DFT results

We ran ωB97X-D3(BJ) on gaseous BMe3(OH2)⁺ (doublet, cation of: aquatrimethylboron) and found that its widest C–B–O angle is 111 °.